Sr₂NiH₄ (P2₁3) / r2SCAN / volumetric mass density 3.67 g/cm^3 / ΔE vs. competing phases 47 meV per atom / cohesive energy Ec 3.03 eV per atom
CeFe₂B₅C (Imm2) / PBE / average volume per atom 8.8 Å³ per atom
LaMnSbO6 (P312) / r2SCAN+U / spin polarisation of the current along its most favourable direction 0.0 % / largest altermagnetic splitting between spin-up and spin-down bands 0.00 eV / average altermagnetic spin splitting 0.000 eV
ScWB₄ (Pmmm) / r2SCAN / E_f -0.65 eV per atom
Li₁₄In₅ (R3̄m) / PBE / average volume per atom 18.4 Å³ per atom
ordered GdGa₀.₅Al₀.₅O₃ (R3̄) / r2SCAN+rVV10 / volumetric mass density 7.93 g/cm^3 / ΔE vs. competing phases 30 meV per atom / cohesive energy Ec 6.56 eV per atom
AgCu₂PS₄ (Pmn2₁) / r2SCAN / average volume per atom 18.5 Å³ per atom
BaBeF4 (F-43m) / r2SCAN+rVV10 / volumetric mass density 4.11 g/cm^3 / ΔE vs. competing phases 211 meV per atom / cohesive energy Ec 5.38 eV per atom
Cs2HfTe3 (C2/c) / PBE / volumetric mass density 4.91 g/cm^3 / ΔE vs. competing phases -105 meV per atom / cohesive energy Ec 3.55 eV per atom
Mo₂IrB₂ (Pnnm) / PBE / bulk modulus B 308 GPa
RbCuF₃ (rubidium copper trifluoride) (C222₁) / r2SCAN / total magnetic moment per atom 0.00 μ_B/atom
RbEuO₂ (R3̄m) / PBE / E_f -2.27 eV per atom
elpasolite Cs2NaLuBr6 (Fm-3m) / HSE06 / calculated smallest direct gap 5.54 eV / volumetric mass density 4.26 g/cm^3 / ΔE vs. competing phases -17 meV per atom [experimental value: Cs2NaLuBr6 (Fm-3m): density 4.3 g/cm³ (Ce-doped)]
MnFeRhP (I4̄) / r2SCAN / average volume per atom 12.9 Å³ per atom
Ca₂Ag₃Bi₃S₈ (R3̄m) / r2SCAN / volumetric mass density 5.91 g/cm^3 / ΔE vs. competing phases 7 meV per atom / cohesive energy Ec 3.55 eV per atom
Cs₂BaEuCl₆ (R3) / PBE / E_f -2.32 eV per atom